polar orthorhombic (Pca21) HfO2 with Ba on 3.12% of the cation sites and Ta on 6.25% of the cation sites, stress-free, one quasi-random Hf29Ta2BaO64 cell, single domain, axis 1 the long one and 3 along the polarization as counted from fluorite by LDA (remark: not checked against measurements) → piezoelectric charge coefficient (d33) -2.9 pm/V, piezoelectric charge coefficient (d31) -2.1 pm/V, piezoelectric charge coefficient (d32) -1.7 pm/V, piezoelectric charge coefficient (d15) -1.5 pm/V, piezoelectric charge coefficient (d24) 8.6 pm/V, d33,f of a substrate-clamped film along the c axis -4.29 pm/V